Calculated properties

Compound; Symmetry; System; Theory; Remark; Result
melilite-type Sr₂ZnSi₂O₇; -; substitutional fluorine on the oxygen site, site 4e at 0.36 0.86 0.74; r2SCAN with HSE06 band edges; -; "trap level E_t − E_v (1+/1−) 4.89 eV; trap depth E_c − E_t (1+/1−) 0.92 eV"
Ca8AsP3I4; R-3m; I on P's site; r2SCAN+rVV10 with HSE06 band edges; further charges may be stable; "trap level E_t − E_v (2+/1+) 2.05 eV; trap depth E_c − E_t (2+/1+) 0.22 eV; trap level E_t − E_v (1+/0) 2.21 eV; trap depth E_c − E_t (1+/0) 0.05 eV"
Bi₂Ti₂O₇; C2/m; oxygen self-interstitial; r2SCAN with HSE06 band edges; further charges may be stable; "trap level E_t − E_v (0/1−) 0.80 eV; trap depth E_c − E_t (0/1−) 3.06 eV; trap level E_t − E_v (1−/2−) 0.81 eV; trap depth E_c − E_t (1−/2−) 3.04 eV"
wurtzite BeSe; -; substitutional arsenic on the selenium site; r2SCAN with HSE06 band edges; further charges may be stable; "trap level E_t − E_v (0/1−) 1.04 eV; trap depth E_c − E_t (0/1−) 3.09 eV"